Compound & Symmetry & Theory & Minimum hydrogen–fluorine bond distance d_min [angstrom] & Nearest-neighbour F–F distance [angstrom] & Minimum protactinium–fluorine bond distance d_min [angstrom] \\
\hline
PaH₃F₉ & Cc & r²SCAN+rVV10 & 0.98 & 1.95 & 2.02 \\